Calculated properties

PBEsol+D3 gives MgSiAs2 (P3m1) a DOS within ~0.2 eV of E_F of 0.253 states/eV per atom and an average Fermi velocity of 3.002 10⁵ m/s. PBEsol gives Li3Al2 (R-3m) a DOS within ~0.2 eV of E_F of 0.194 states/eV per atom.